When Si: the Si(001) surface with 1 C, 1 Si, 1 Sn and 2 H added, structure 854b0e is calculated with PBEsol, the total energy change from the initial state is -2.40 eV.